Calculated properties

Formula  Symmetry  System  Functional  Substitution energy [eV]
NbW2MoS8  No. 1  Bi at the W position (BiW) (site 1 of 2), 1 in 6  rVV10  4.35